Simulation summary

Q: What does rev-vdW-DF2 give for CHCHCHC(C)CH on Ni-terminated δ-Ni₂Si(100), indexed with b < a < c (remark: this method missed its lab check)?
A: The formation energy ΔEf with respect to gaseous CH₄ and H₂ is 7.75 eV.

Q: What does PBEsol give for cubic La₃Ga (Pm3̄m) (remark: the lattice has imaginary phonons at 295 K in one or more functionals)?
A: The a is 4.837 angstrom.

Q: What does RPBE give for Mo substituting for Si at the coincidence interface of tetragonal MoSi2(110) with TiN(001) (one antisite atom per 1.06 nm², matched at 6:12 surface cells, rotated by 1.7°, TiN strained by 2.7% and -3.8%) (remark: not checked against measurements; an idealized interface, with no sites tried inside the TiN)?
A: The energy of the solute at its most stable segregation site minus that on a substitutional site in bulk MoSi₂ is -3.93 eV.

Task: estimate the scalar-relativistic Hartree-Fock result for a free pair of neutral hydrogen and gold atoms (lowest electronic state found, head-on collision, by centre-of-mass energy) (remark: not checked against measurements).
Answer: closest-approach distance at 1000 eV 0.2261 angstrom and closest-approach distance at 3000 eV 0.132 angstrom

Q: What does PBE0-D3(BJ)/SMD//B3LYP-D4 give for aqueous-phase rupture of the Si–O linkage in Si(OSiH₃)₃-OH, a cluster mimicking SiO₂, by HF₂⁻ in the presence of NH₄⁺ (3 further explicit waters, etchant at 1 mol/L, its parts already together, associative path) (remark: this method missed its lab check)?
A: The ΔG(separated reactants → reactant complex) at 25 °C is 21.8 kJ/mol, the Gibbs free energy of the first transition state (Si-F bond formation) relative to the separated reactants at 25 °C is 54.1 kJ/mol, the relative Gibbs energy of intermediate 1 (adduct, 25 °C, separated reactants = 0) is 41.3 kJ/mol, the ΔG‡(TS2, H transfer) measured from the separated reactants at 25 °C is 49.4 kJ/mol, the G(INT2, adduct) − G(separated reactants) at 25 °C is 37.5 kJ/mol and the Gibbs free energy of TS3 (Si-O bond cleavage) relative to the separated reactants at 25 °C is 55.5 kJ/mol.

Q: What does transition-state theory on r²SCAN+rVV10 give for the reaction Cl* + MoO2Cl2 → MoO2Cl3* (bound by one of its O in the place of that Cl) on dimerized Si(100)-(2×1) surface saturated with one Cl atom per dimer atom (1.18 nm² cell, gas at 10 Pa) (remark: this method missed its lab check on sticking probabilities; with estimated vibrations)?
A: The log10 of the frequency factor for reaction of the adsorbed molecule in s⁻¹ at 250 °C is 11.0 and the log10 of the surface reaction rate constant relative to the adsorbed state, k in s⁻¹, T = 250 °C is 6.5.

Q: What does r²SCAN+rVV10 give for a short-circuited W(110)/Hf₀.₅Zr₀.₅O₂(001)/W(110) capacitor with a polar Pca2_1 film (8 cation planes thick, ordered alloy, bcc W strained to fit the film, abrupt single-domain model, polarization counted from cubic fluorite, with 1 O added for each outermost cation at its top interface, polarized away from the top interface, planes counted from the interface that the polarization points away from) (remark: not checked against measurements)?
A: The average atoms-in-molecules (AIM) charge per cation in cation layer 7 is 2.66 e and the average atoms-in-molecules (AIM) charge per cation in cation layer 8 is 2.30 e.

Q: What does r²SCAN + T-matrix and Boltzmann transport give for interstitial C in MgO (Fm-3m) (neutral, 2 unpaired electrons, 1e20 defects/cm³) (remark: this method missed its lab check; leaves out scattering by the defect's spin or reorientation)?
A: The average phonon-defect scattering rate at 2 THz due to force-constant changes only is 7.0 ns⁻¹, the average phonon-defect scattering rate at 3 THz due to force-constant changes only is 46 ns⁻¹, the average phonon-defect scattering rate at 4 THz due to force-constant changes only is 150 ns⁻¹, the average phonon-defect scattering rate at 6 THz due to force-constant changes only is 180 ns⁻¹, the average phonon-defect scattering rate at 8 THz due to force-constant changes only is 220 ns⁻¹ and the average phonon-defect scattering rate at 12 THz due to force-constant changes only is 220 ns⁻¹.

Q: What does r²SCAN+rVV10 give for H2 adsorbed on W(110)-(2×1)-O (0.5 ML, threefold hollow sites) (1.13 nm² cell)?
A: The dipole moment change per cell upon adsorption (positive end outward = positive) is 0.01 e Å, the Δφ on adsorption is -0.02 eV, the ZPE correction to the adsorption energy is 0.03 eV and the harmonic adsorption entropy at 250 °C and 1 bar is -47 J/(mol K).

Task: estimate the ωB97M-V//ωB97X-D3(BJ) result for gaseous GeHFCl (name: chlorofluorogermyl radical).
Answer: energy change of the cation on relaxation from the neutral geometry -1.19 eV and negative-ion energy change on relaxing from the neutral's geometry -0.80 eV

Q: What does ωB97M-V//ωB97X-D3(BJ) give for the gas-phase dissociation PhCHO⁺ → Ph + HCO⁺ (parent molecule: benzaldehyde) (remark: not checked against measurements)?
A: The ΔE_diss(0 K) is 3.05 eV.

Q: What does B2GP-PLYP-D3(BJ)//ωB97X-D3(BJ) give for the gas-phase dissociation Ru(cod) → Ru + cod (cod: 1,5-cyclooctadiene) (remark: not checked against measurements; an atom's spin-orbit lowering may be too small)?
A: The bond strength (BDE, 0 K) is 3.42 eV.

Task: estimate the PBEsol result for Mo-site Cl at the symmetric tilt grain boundary with (114) boundary plane and [11̄0] tilt axis in C11b MoSi₂ (one solute atom per 0.81 nm²) (remark: not checked against measurements; the fracture surfaces are metastable).
Answer: Rice-Wang ΔW_sep per solute, most favorable free-surface site on either side of the fracture (< 0 embrittling) -5.79 eV

Task: estimate the r²SCAN+rVV10 result for the polar Pca2₁ phase of HfO₂ with 6.25 cat.% Te (stress-free, one quasi-random Hf30Te2O64 cell).
Answer: crystallographic density 10.290 g cm⁻³ and effective polar optical phonon frequency 304 cm⁻¹

Q: What does PBEsol give for randomly placed interstitial O atoms in TiSi2 (Cmcm) (12.1 per 100 lattice sites) (remark: a cell changed shape, which a film might not allow)?
A: The minimum O–O nearest-neighbor distance is 2.39 angstrom, the d_min(O–Ti) is 1.94 angstrom, the d_min(O–Si) is 1.66 angstrom, the minimum Ti–Ti nearest-neighbor distance is 3.09 angstrom, the d_min(Ti–Si) is 2.40 angstrom and the minimum Si–Si nearest-neighbor distance is 2.37 angstrom.

Task: estimate the rev-vdW-DF2 result for a parallel bilayer of GaSe-type AlTe on InSe in AbbA CaaC stacking (sites lettered from the bottom, anions in capitals, strained to a common lattice) (remark: not checked against measurements).
Answer: VBM relative to the vacuum level above -5.389 eV and conduction-band minimum (CBM) measured from the upper-surface vacuum level -4.420 eV

Q: What does HSE06 give for an N vacancy with added O near the interface of SiO2 on Si3N4 (1.1 Å into the amorphous SiO2 from interface 1) (remark: one site in one model)?
A: The integrated spin density in charge state -1 is 0.00 Bohr magnetons, the shortest bond length of the O atom, to Si, charge state -1 is 1.611 angstrom and the Q(O) from IAO analysis, charge state -1 is -0.92 e.

Task: estimate the detailed balance with unit sticking on RPBE//rev-vdW-DF2 result for the RuO₄/Ru(0001) adsorption system (remark: the same calculation in rev-vdW-DF2 missed its lab check on binding energies; some starts fell apart, so it may be short-lived).
Answer: base-10 logarithm of the desorption rate constant in s⁻¹ at 200 °C -13.8, base-10 logarithm of the desorption rate constant in s⁻¹ at 300 °C -8.6 and base-10 logarithm of the desorption rate constant in s⁻¹ at 400 °C -5.0

Task: estimate the ωB97M-V//r²SCAN+rVV10 result for the reaction Y* + F* + Hacac(g) → Y(acac)* + HF(g) at a top Y atom (originally bonded to 3 O and 3 F) on fluorinated Y₂O₃(111) surface of the bixbyite phase at a F coverage of 3.1 nm⁻² (1.94 nm² cell) (remark: not checked against measurements; a state may be metastable).
Answer: energy of reaction for ligand uptake 0.19 eV

Task: estimate the transition-state theory on r²SCAN+rVV10 result for (ethylcyclopentadienyl)(pyrrolyl)ruthenium adsorbed on amorphous Ta2O5 with 4.7 OH per nm² (1.27 nm² cell, gas at 10 Pa) (remark: not checked against measurements; one patch of a glass that a learned potential made; the slab has a lower form).
Answer: log₁₀ of the equilibrium fractional surface coverage of the undissociated molecule at 250 °C, reactions excluded 0.0

Task: estimate the ωB97X-D3(BJ) result for gas-phase abstraction from MoF₆ by CH₃ to form MoF₅ and CH₃F.
Answer: Hirshfeld partial charge on the Mo atom of the first product 1.08 e, C-F distance (new bond, second product) 1.39 angstrom, Mayer bond order (MBO) of the newly formed C–F bond in the second product 0.86 and Hirshfeld charge on C in the second product -0.01 e

Task: estimate the optB88-vdW//r²SCAN+rVV10 result for the reaction Ru(EtCp)2 → Ru(EtCp)* + EtCp* (Ru(EtCp)2 = bis(ethylcyclopentadienyl)ruthenium) on clean (110) facet of Mo (1.12 nm² cell) (remark: r2SCAN+rVV10 missed its lab check on barriers; a higher saddle may lie on the way; crowded by its periodic images; the adsorbed molecule has a nearly broken bond).
Answer: transition-state energy relative to the adsorbed state 0.60 eV

Q: What does ωB97M-V//PBE0-D3(BJ) in PySCF give for the gas-phase reaction SiBr3N(CH3)2 → SiBr2N(CH3)2 + Br (remark: not checked against measurements)?
A: The ΔrH(298 K) is 377.9 kJ/mol.

Task: estimate the ωB97M-V//ωB97X-D3(BJ) result for the gas-phase dissociative ionization e⁻ + Zr(NMe2)3 → Zr(NMe2)2⁺ + NMe2 + 2 e⁻ (remark: not checked against measurements).
Answer: thermodynamic energy threshold E_thr at 0 K 9.33 eV